Simulation summary

SevenNet-0 (machine-learned potential) run on Pb4S2SeTe in #160, R3m-ordered, unlike-pair fraction 20% finished: atomic volume = 29.8 Å3/atom
PET-OMat-S (machine-learned potential) run on Au2CoCuSn2 in #12 finished: atomic volume = 18.2 Å3/atom
PBEsol run on CaCl5Mn in #15 finished: magnetization M = 0.57 μB/atom
PBEsol run on CdZnS2 in P4/mmm, on the lattice of CdZnSe2 finished: density of electronic states g(E) within roughly 0.2 eV on either side of the Fermi level = 0.271 states/eV per atom, mean Fermi speed = 2.929 10⁵ m/s, G_VRH = 22.98 GPa, Young's modulus (Voigt–Reuss–Hill average) = 58.97 GPa, elastic constant C11 = 85.29 GPa, elastic constant C12 = 12.92 GPa